{"compound": "orthorhombic FrF₃", "space_group": "P2₁2₁2₁, #19", "method": "r2SCAN", "electron m* (∥ a) [m_e]": 10, "effective electron mass in the b direction [m_e]": 28}
{"compound": "trigonal SrScPuO₆", "space_group": "P3̄1c, #163", "method": "r2SCAN", "in-plane (ab) electron effective mass [m_e]": 19, "electron effective mass m_e* along the c direction [m_e]": 28}